Computed values

Compound; Space group; System; expt.; Theory; Remark; E_form [eV atom⁻¹]
barium cobalt manganese fluoride (BaCoMnF₇); C2, No. 5; -; -; PBE+U; -; -3.1
AuAg4; R-3m; -; -; DFT-PBEsol; -; 0.0
copper cobalt antimonide (Cu₃CoSb₂); P4mm, No. 99; -; -; DFT-r2SCAN; doubtful: it includes the strain energy of another functional's geometry; 0.1
yttrium indium nitride (Y₄InN₅); R3̄m, No. 166; -; -; PET-OMat-S (machine-learned potential); -; -1.4
lead calcium tantalum oxide (Pb₂CaTa₃O₉); P4/mmm, No. 123; -; -; DFT-PBEsol; -; -2.4
TiSi3O8; R3m; -; -; DFT-PBEsol; -; -2.9
tin titanium nitride (SnTiN₂); R3̄m, No. 166; -; -; PET-OMAD-S (machine-learned potential); -; -0.6
potassium tantalum niobium oxide (K₂TaNbO₆); R3m, No. 160; -; -; SevenNet-l3i5 (machine-learned potential); -; -2.6
chromium molybdenum oxide (Cr₃MoO₁₂); P4mm, No. 99; -; -; TPSS; doubtful: it includes the strain energy of another functional's geometry; -1.4
Mg₂TeSe; P6̄m2, No. 187; -; -; PET-OMat-S (machine-learned potential); -; -1.0
In₆Te₂Se₃S; Cm, No. 8; -; -; r2SCAN+rVV10; doubtful: it includes the strain energy of another functional's geometry; -0.6
intermetallic MnFeNi₆; P4/mmm, No. 123; -; -; PET-OMat-S (machine-learned potential); -; -0.1
PbMgSSe; Pmm2, No. 25; -; -; DFT-r2SCAN; -; -0.9
BaSrTi2O6; Fm-3m; -; -; revPBE; doubtful: it includes the strain energy of another functional's geometry; -2.9
WHfSTe₃; P3m1, No. 156; -; -; rVV10; -; -0.4
Zn2TeSe; P3m1; -; -; MACE-MPA-0 (machine-learned potential); -; -0.6
rubidium erbium iron selenide (RbErFeSe₃); Cmcm, No. 63; -; -; DFT-PBE; -; -1.4
intermetallic WMoIrPt; Pmm2, No. 25; -; -; PW91; doubtful: it includes the strain energy of another functional's geometry; -0.3
MgTiO3; Imma; -; MgTiO3 (R-3): formation enthalpy = -1571.1 kJ/mol (298 K); DFT-PBEsol; -; -2.9
intermetallic Mg₂PtPd; Fm3̄m, No. 225; -; -; DFT-PBE; -; -0.8
hafnium germanide (HfGe); Fm3̄m, No. 225; -; -; DFT-PBEsol; -; -0.6
Al₂SeS; -; two-dimensional crystal; -; DFT-PBE; -; -0.8
Zr2MoN3; P-3m1; -; -; PET-OMAD-S (machine-learned potential); -; -1.4
La₂NiSiS₆; P4/mmm, No. 123; -; -; MACE-MPA-0 (machine-learned potential); -; -1.1